Calculated properties

Within rev-vdW-DF2, the reaction SiCl4* → SiCl3* + Cl* on Si-terminated C54-TiSi2(111) precovered with 8.8 Si per nm² (1.36 nm² cell) (remark: not checked against measurements) is found to have a reaction energy relative to isolated adsorbed species, without coadsorbate interactions of -0.62 eV.

the reaction cyclo[C(CHCH2)CHCHCHCHCH]* + O* → cyclo[C(CHCH)CHCHCHCHCH]* + OH* on Ru(0001) was studied in r2SCAN+rVV10//rev-vdW-DF2 (remark: not checked against measurements), where its reaction energy relative to isolated adsorbed species, without coadsorbate interactions equals 0.55 eV.

the reaction cyclo[C(CH)CHCHCHCH]* + O* → cyclo[C(C)CHCHCHCH]* + OH* on Ir(111) was studied in optB88-vdW//rev-vdW-DF2 (remark: not checked against measurements), where its reaction energy relative to isolated adsorbed species, without coadsorbate interactions equals 0.33 eV.

the reaction Al(C2H5)2(EtCp)* → Al(C2H5)(EtCp)* + C2H5* on Al-terminated RuAl(100) was studied in optB88-vdW//rev-vdW-DF2 (remark: this method puts whole depositions too far uphill), where its reaction energy relative to isolated adsorbed species, without coadsorbate interactions equals 0.04 eV.

Within rev-vdW-DF2, the elementary step *Al(CH3)2 + *MoO2I2 → *Al(CH3)2I + *MoO2I on the Mo(321) surface (remark: this method puts whole depositions too far uphill) is found to have a reaction energy relative to isolated adsorbed species, without coadsorbate interactions of 0.47 eV.

The ligand transfer F* + TiCl4 → Cl* + TiFCl3, which hands Cl to a top Ga atom (originally bonded to 3 F and 2 O; already with 1 Cl in place of as many F) on fluorinated β-Ga2O3(010), with 11.6 F per nm² (1.37 nm² cell) was studied in RPBE//r2SCAN+rVV10 (remark: not checked against measurements; the ligand ends on another atom; the surface is metastable, as it has a lower form), where its reaction energy from the separated reactants to the separated products equals -0.44 eV and its desorption energy of the product molecule equals -1.37 eV.

the reaction cyclo[CH2CH2CH2CH2CHCH]* → cyclo[CH2CH2CH2CHCHCH]* + H* on Si-terminated tetragonal MoSi2(112) was studied in optB88-vdW//rev-vdW-DF2 (remark: not checked against measurements), where its reaction energy relative to isolated adsorbed species, without coadsorbate interactions equals -0.17 eV.

the reaction SiClF3* → SiF3* + Cl* on Si-terminated CoSi2(111) was studied in RPBE//rev-vdW-DF2 (remark: not checked against measurements), where its reaction energy relative to isolated adsorbed species, without coadsorbate interactions equals -0.36 eV.

Within RPBE//rev-vdW-DF2, CH3C(CH)OH* → CH3C(C)OH* + H* on Rh(111) (remark: not checked against measurements) is found to have a reaction energy relative to isolated adsorbed species, without coadsorbate interactions of -0.66 eV.

The reaction Ta-O + H2 → Ta-H + H-O of one molecule with one Ta-O bond in amorphous-phase Ta2O5 (attack at the Ta of one TaO6 unit, 2.05 Å bond taken as typical, leaving O shared by 3 Ta at 108° and 124° to this bond) was studied in r2SCAN+rVV10 (remark: this method missed its lab check on reaction energies; a learned potential made the glass; the search is unsure in glasses with a metal; reducing the cations instead may be far more favourable; the attacked bond doesn't fully break), where its reaction energy relative to the gas-phase molecule and the pristine glass (negative = exothermic) equals 1.33 eV.

The reaction BuSH → SBu* + H* (by S-H scission, opening one of the surface's Si-Si bonds; BuSH = butanethiol) on H/Si(110) (1 H on each first-layer Si) (cell footprint 1.25 nm²) was studied in r2SCAN+rVV10 (remark: not checked against measurements), where its ΔE, separated reactants → adsorbed products equals -0.24 eV.

Within r2SCAN+rVV10//rev-vdW-DF2, CH2N* decomposition to CH2* + N* on the mixed N–Ti termination of TiN(100) (remark: not checked against measurements) is found to have a reaction energy relative to isolated adsorbed species, without coadsorbate interactions of 1.96 eV.

The reaction [C2H3O2]* + HfCp(NMe2)3 → NMe2* + [C2H3O2]Hf(C5H5)(NMe2)2 (HfCp(NMe2)3 = (cyclopentadienyl)tris(dimethylamido)hafnium) at a full inhibitor layer of acetic acid (bound by AcOH + OH* → C2H3O2* + H2O; 3.4 per nm²), less one molecule per cell, on amorphous SiO2 with 4.1 OH/nm² (cell footprint 1.45 nm²) was studied in ωB97M-V//r2SCAN+rVV10 (remark: not checked against measurements; one patch of a glass that a learned potential made; the slab has a lower form), where its ΔE, separated reactants → adsorbed products equals -1.11 eV.

the decomposition AlHI2* → AlHI* + I* over Al-terminated γ-TiAl(110) was studied in RPBE//rev-vdW-DF2 (remark: this method puts whole depositions too far uphill), where its reaction energy relative to isolated adsorbed species, without coadsorbate interactions equals 0.17 eV.

the reaction Ir(CH3NC(CH2)NCH3)(CO)2* → Ir(CO)2* + CH3NC(CH2)NCH3* on Si-terminated IrSi(011) (axes b < a < c) was studied in r2SCAN+rVV10//rev-vdW-DF2 (remark: this method puts whole depositions too far uphill), where its reaction energy relative to isolated adsorbed species, without coadsorbate interactions equals -0.43 eV.

The reaction N-H* + RuO4 → N-RuO3(OH)* on β-Si3N4(0001) with 6.0 Si-H and 6.0 NH per nm² (1.50 nm² cell) was studied in r2SCAN+rVV10 (remark: not checked against measurements), where its ΔE, separated reactants → adsorbed products equals 0.78 eV.

Within r2SCAN+rVV10//rev-vdW-DF2, the reaction AlH(iPr-amd)* → Al(iPr-amd)* + H* on Al/Ni-terminated NiAl(110) (iPr-amd: N,N'-diisopropylacetamidinate) (remark: this method puts whole depositions too far uphill) is found to have a reaction energy relative to isolated adsorbed species, without coadsorbate interactions of -0.13 eV.

The reaction HfCl4 → HfCl4* (between the inhibitors) at a full inhibitor layer of (dimethylamino)trimethylsilane (bound by SiMe3(NMe2) + H* → SiC3H9* + C2H7N; 3.4 per nm²), less one molecule per cell, on amorphous InGaZnO4 with 6.9 OH/nm² (cell footprint 1.16 nm²) was studied in rev-vdW-DF2//r2SCAN+rVV10 (remark: not checked against measurements; one patch of a glass that a learned potential made; the slab has a lower form), where its ΔE, separated reactants → adsorbed products equals -1.78 eV.

Within r2SCAN+rVV10//rev-vdW-DF2, Mo(CO)6(ads) → Mo(CO)5(ads) + CO(ads) on Mo3Si(110) with Si termination (remark: this method puts whole depositions too far uphill; a bond is so stretched that an adsorbate may be little more than its pieces) is found to have a reaction energy relative to isolated adsorbed species, without coadsorbate interactions of -2.17 eV.

The reaction Hf(OtBu)4 → Hf(OtBu)3* + OtBu* (Hf(OtBu)4 = tetrakis(tert-butoxo)hafnium) on amorphous Al2O3 with 7.2 OH/nm² (cell footprint 2.22 nm²) was studied in HSE06-D3(BJ)//r2SCAN+rVV10 (remark: not checked against measurements; one patch of a glass that a learned potential made; other bonds change too; the slab has a lower form), where its ΔE, separated reactants → adsorbed products, annealed surface equals -2.01 eV.

Within RPBE//rev-vdW-DF2, the reaction SiH2I2* → SiHI2* + H* on Ni/Si-terminated NiSi(111) precovered with 2.6 Si per nm² (1.16 nm² cell) (remark: not checked against measurements) is found to have a reaction energy relative to isolated adsorbed species, without coadsorbate interactions of -0.88 eV.

The reaction O-H* + Ru(acac)3 → O-Ru(acac)2* + Hacac (Ru(acac)3 = tris(acetylacetonato)ruthenium) on amorphous MoO3 with 4.1 OH per nm² (a model of molybdenum's native oxide) (1.46 nm² cell) was studied in HSE06-D3(BJ)//r2SCAN+rVV10 (remark: not checked against measurements; one patch of a glass that a learned potential made), where its reaction energy from the separated reactants to the separated products equals -1.06 eV.

Within optB88-vdW//rev-vdW-DF2, Hf(NH)Cl* → HfNCl* + H* on Hf/N-terminated HfN(100) (remark: this method puts whole depositions too far uphill; the program warned about an electronic state) is found to have a reaction energy relative to isolated adsorbed species, without coadsorbate interactions of 0.36 eV.

The reaction O-H* + Ru(dmbd)(CO)3 → O-Ru(CO)3(dmbd·H)* (Ru(dmbd)(CO)3 = tricarbonyl(2,3-dimethylbutadiene)ruthenium) on amorphous TiO2 with 4.1 OH/nm² (cell footprint 1.46 nm²) was studied in r2SCAN+rVV10 (remark: not checked against measurements; one patch of a glass that a learned potential made), where its ΔE, separated reactants → adsorbed products equals -0.73 eV.